According to MS-B86bl, V2CGe (R3m) (remark: doubtful: it includes the strain energy of another functional's geometry) has a formation energy of -0.51 eV/atom.